{"formula": "elemental manganese", "sg": "I-43m", "xc": "r2SCAN", "magnetic moment per atom [μB per atom]": 0.37}
{"formula": "Sn3CuAs5", "sg": "C2/c", "xc": "r²SCAN+rVV10", "magnetic moment per atom [μB per atom]": 0.00}
{"formula": "ZrSc4N2", "sg": "P3m1", "xc": "r2SCAN", "remark": "the magnetic order is undecided", "magnetic moment per atom [μB per atom]": 0.03}
{"formula": "NiNbO4", "sg": "C2/m", "xc": "r2SCAN", "remark": "the magnetic order is undecided", "magnetic moment per atom [μB per atom]": 0.17}
{"formula": "LaHfSbO5", "sg": "P4/mmm", "xc": "r²SCAN+rVV10", "magnetic moment per atom [μB per atom]": 0.00}
{"formula": "IrCoMnSi", "sg": "F-43m", "xc": "r2SCAN", "magnetic moment per atom [μB per atom]": 1.39}
{"formula": "Pr5NiPb3", "sg": "P63/mcm", "xc": "r2SCAN", "remark": "4f moments left out; the magnetic order is undecided", "magnetic moment per atom [μB per atom]": 0.07}
{"formula": "Cs6Te2S", "sg": "P-31m", "xc": "r²SCAN+rVV10", "magnetic moment per atom [μB per atom]": 0.00}
{"formula": "AlScMg3N4", "sg": "P6_3mc", "xc": "r2SCAN", "magnetic moment per atom [μB per atom]": 0.00}
{"formula": "SrC3", "sg": "Pm", "xc": "r²SCAN+rVV10", "magnetic moment per atom [μB per atom]": 0.00}
{"formula": "MgCu4O3", "sg": "P-1", "xc": "r2SCAN", "magnetic moment per atom [μB per atom]": 0.00}
{"formula": "BeHgCu2O5", "sg": "P2_1/c", "xc": "r²SCAN+rVV10", "magnetic moment per atom [μB per atom]": 0.00}
{"formula": "TiNpMgO6", "sg": "P-31c", "xc": "r2SCAN", "magnetic moment per atom [μB per atom]": 0.00}
{"formula": "Mn7Ti5N2", "sg": "I-4m2", "xc": "r2SCAN", "remark": "the magnetic order is undecided", "magnetic moment per atom [μB per atom]": 0.00}
{"formula": "TaNb3C4", "sg": "R-3m", "xc": "r2SCAN", "magnetic moment per atom [μB per atom]": 0.00}
{"formula": "MoIn2N2", "sg": "P6_3/mmc", "xc": "r2SCAN", "magnetic moment per atom [μB per atom]": 0.00}
{"formula": "AgIr2Cr", "sg": "P4/mmm", "xc": "r2SCAN", "magnetic moment per atom [μB per atom]": 0.14}
{"formula": "Cu2Ru5Hf", "sg": "P-6m2", "xc": "r2SCAN", "remark": "the magnetic order is undecided", "magnetic moment per atom [μB per atom]": 0.00}
{"formula": "NpPd2Sb", "sg": "P63/mmc", "xc": "r²SCAN+rVV10", "remark": "the magnetic order is undecided", "magnetic moment per atom [μB per atom]": 0.99}
{"formula": "ordered Hf0.5Ti0.5CrMn", "sg": "Imm2", "xc": "r2SCAN", "remark": "the magnetic order is undecided", "magnetic moment per atom [μB per atom]": 0.01}
{"formula": "FeTaO4", "sg": "P21/c", "xc": "r²SCAN+U+rVV10", "magnetic moment per atom [μB per atom]": 0.00}
{"formula": "Rb2LiSc3S6", "sg": "R-3m", "xc": "r²SCAN+rVV10", "magnetic moment per atom [μB per atom]": 0.00}
{"formula": "RuFeP3", "sg": "Cmc2_1", "xc": "r²SCAN+rVV10", "magnetic moment per atom [μB per atom]": 0.00}
{"formula": "Bi6Po2Te4Se3", "sg": "C2/m", "xc": "r²SCAN+D4", "magnetic moment per atom [μB per atom]": 0.00}
{"formula": "Ir2Mn4H11", "sg": "P1", "xc": "r2SCAN", "magnetic moment per atom [μB per atom]": 0.00}
{"formula": "Y5N4", "sg": "R-3m", "xc": "r2SCAN", "remark": "the magnetic order is undecided", "magnetic moment per atom [μB per atom]": 0.09}
{"formula": "VTi3Mg2N6", "sg": "P2/c", "xc": "r2SCAN", "magnetic moment per atom [μB per atom]": 0.00}
{"formula": "Au4SrS3", "sg": "Ibam", "xc": "r2SCAN", "magnetic moment per atom [μB per atom]": 0.00}
{"formula": "B6S", "sg": "Pmna", "xc": "r²SCAN+rVV10", "magnetic moment per atom [μB per atom]": 0.00}
{"formula": "SnInO3", "sg": "R-3", "xc": "r2SCAN", "magnetic moment per atom [μB per atom]": 0.00}
{"formula": "Sn4CoMn", "sg": "P4/mcc", "xc": "r2SCAN", "magnetic moment per atom [μB per atom]": 0.00}
{"formula": "cubic CuSrO3", "xc": "r2SCAN", "remark": "the magnetic order is undecided", "magnetic moment per atom [μB per atom]": 0.07}